DFT results

With r2SCAN+rVV10, we obtain for cobalt incorporated on the niobium sublattice (Co<sub>Nb</sub>) in lithium niobite (LiNbO<sub>2</sub>) (1 in 8) a calculated HOMO-LUMO gap of 0.199 eV.
With SG4, we obtain for Sn substituting for Mo in A15 Mo3Al in Pm-3n (1 in 24) a DOS near E<sub>F</sub> (about ±0.4 eV) of 0.518 states/eV per atom.
With WC, we obtain for copper incorporated on the zinc sublattice (Cu<sub>Zn</sub>) in hexagonal ordered Mg<sub>2.5</sub>Zn<sub>0.5</sub>Ga in P6<sub>3</sub>/mmc (1 in 6) (remark: doubtful: it includes the strain energy of another functional's geometry) a ΔE<sub>sub</sub> of -0.30 eV.
With DFT-r2SCAN, we obtain for S substituting for C (6-fold site) in Nb2VCN2 in P3m1 (1 in 8) a length of lattice vector a of 2.964 Å, a lattice parameter c of 16.30 Å, a ⟨d<sub>NN</sub>⟩ (dopant site, 6-fold coordination) of 2.346 Å and a relative change in volume per atom of 1.794 %.
With DFT-r2SCAN, we obtain for a (001)-oriented orthorhombic dibarium silicide surface in Pnma (5.0 Å film) an electron affinity (EA) of 1.70 eV.
With DFT-r2SCAN, we obtain for lead incorporated on the silver sublattice (Pb<sub>Ag</sub>) in L1₂-ordered Pt<sub>3</sub>Ag (25% Pb) a DOS near E<sub>F</sub> (about ±0.4 eV) of 0.843 states/eV per atom.
With DFT-r2SCAN, we obtain for potassium incorporated on the cesium sublattice (K<sub>Cs</sub>) in trigonal CsCaInBr<sub>6</sub> in P312 (1 in 6) a ΔE<sub>sub</sub> of 0.35 eV.
Calculations on the (110) surface of ScCuSnS3 in Cmc21 (7.2 Å film) with r2SCAN+SOC (remark: doubtful: it includes the strain energy of another functional's geometry) yield a surface energy σ of 0.44 J/m2.
With SCAN+rVV10, we obtain for orthorhombic sodium aurate in Cmcm (remark: doubtful: it includes the strain energy of another functional's geometry) a formation energy of -0.97 eV atom⁻¹.
Calculations on a (010)-oriented orthorhombic Cr<sub>4</sub>Ni surface in Fmmm (7.7 Å film) with DFT-r2SCAN yield a mean nearest-neighbour (NN) spacing of 2.346 Å, a z<sub>max</sub> − z<sub>min</sub> of the slab's atomic positions of 5.829 Å and a shortest interatomic distance of 2.266 Å.
Calculations on indium incorporated on the germanium sublattice (In<sub>Ge</sub>) (4-fold site) in tetragonal Sr<sub>2</sub>Pt<sub>4</sub>AlGe<sub>3</sub> in P-4m2 (1 in 12) with DFT-HSE06 yield a ΔE<sub>sub</sub> of 0.26 eV.
Calculations on a (100)-oriented monoclinic ordered In<sub>0.5</sub>Ga<sub>0.25</sub>Al<sub>0.25</sub>Te surface in C2 (17.6 Å film) with DFT-HSE06 yield an electron affinity (EA) of 3.92 eV.